Computed values

MACE-MPA-0 (machine-learned potential) gives Y2MnCoO6 (P-6m2) (remark: not the ground state) a lowest optical phonon at the zone centre (negative if imaginary) of 60.06 cm⁻¹.
r2SCAN meta-GGA predicts that GaAl5Sb6 (Pmm2) has a lowest optical phonon at the zone centre (negative if imaginary) of 47.34 cm⁻¹, a mean electronic relative permittivity of 10.89 and a long-wavelength refractive index (mean over directions) of 3.300.
r2SCAN meta-GGA predicts that RbCSeF3 (P21/c, no. 14) has a lowest optical phonon at the zone centre (negative if imaginary) of 19.76 cm⁻¹.
PET-OMat-S+D3(BJ) (machine-learned potential) predicts that GeHf5N8 (Pm, no. 6) has a lowest optical phonon at the zone centre (negative if imaginary) of 67.74 cm⁻¹.
Experiment gives Si3N4 (amorphous) an electronic permittivity of 4.2. DFT (PBEsol) predicts that willemite-II Si3N4 has a lowest optical phonon at the zone centre (negative if imaginary) of 272.7 cm⁻¹ and a mean electronic relative permittivity of 4.742.
r²SCAN+rVV10 gives GeSb2S4 (R3m, no. 160) (under 1.5 GPa pressure) a lowest optical phonon at the zone centre (negative if imaginary) of 47.81 cm⁻¹.
DFT-LDA gives PbCdSe2 (R-3m) a lowest optical phonon at the zone centre (negative if imaginary) of 63.46 cm⁻¹.
PET-MAD-S 1.6 (machine-learned potential) gives hexagonal WSi2 ((11-20) plane strained biaxially by +2%) a lowest optical phonon at the zone centre (negative if imaginary) of 144.4 cm⁻¹.
DFT (PBEsol) gives Ni2CoPd (F-43m, no. 216) a lowest optical phonon at the zone centre (negative if imaginary) of 174.4 cm⁻¹.
DFT (PBE) predicts that AlH3 (R-3c) (+2% uniaxial strain along [0001]) has a lowest optical phonon at the zone centre (negative if imaginary) of 304.6 cm⁻¹.
GFN1-xTB (tight binding) gives SnGe (P63mc, no. 186) (-2.4% [0001] uniaxial strain) a lowest optical phonon at the zone centre (negative if imaginary) of 22.11 cm⁻¹.
PET-MAD-S 1.6 (machine-learned potential) gives Ca3AsI3 perovskite a lowest optical phonon at the zone centre (negative if imaginary) of 28.59 cm⁻¹.